Calculated properties

## In₃BP₃Sb (space group No. 156)
PET-OMAD-S (machine-learned potential) results
lowest optical phonon at the zone centre (negative if imaginary): 23.51 cm⁻¹

## Hf₃Sb (space group No. 223), using the Ti₃Sb cell parameters
DFT-HSE06 results
density of states within about 0.2 eV of the Fermi level: 0.780 states/eV per atom